## α-cristobalite SiO$_2$(101) surface with 4.9 single silanol groups per nm², C atom (in CF2; bonded to 2 F, and to O and Si of the surface) of reacted CF2 (turned into CHF2O (with OH from the slab, on Si)), coverage 0.61 per nm²
r²SCAN on r²SCAN+rVV10 geometries results
remark: other products may be lower
Bader charge of C (ground state): 1.16 e
Bader charge of C (with the core hole, counting its charge): 0.52 e
adsorbate's gain of Bader electrons with the core hole (which overstates the charge transfer): 0.79